{"compound": "ordered NbAs₀.₅P₀.₅(100) slab", "space_group": "#44", "system": "d_slab = 5.0 Å", "method": "PW91", "electronic density of states near the Fermi level (within about 0.2 eV) [states/eV per atom]": 0.792}
{"compound": "Ag", "space_group": "Fm-3m", "method": "DFT-LDA", "electronic density of states near the Fermi level (within about 0.2 eV) [states/eV per atom]": 0.256, "average electron speed at the Fermi level [10⁵ m/s]": 14.38}
{"compound": "B₂CoW₂(100) slab", "space_group": "#71", "system": "d_slab = 6.3 Å", "method": "GGA-PBEsol", "electronic density of states near the Fermi level (within about 0.2 eV) [states/eV per atom]": 0.552}
{"compound": "GaInLi₃", "space_group": "#160", "method": "GGA-PBEsol", "electronic density of states near the Fermi level (within about 0.2 eV) [states/eV per atom]": 0.211}